According to r2SCAN+rVV10, double-layer WSSe with AbA BcB stacking order and Se-terminated outer surfaces (planes Se, W, S, S, W, Se) (P⊥ = 4 GPa, sites bottom → top, anions uppercase) (remark: not checked against measurements) has a net number of electrons transferred per unit area from the lower layer to the upper layer of 4.35 ×10¹² cm⁻².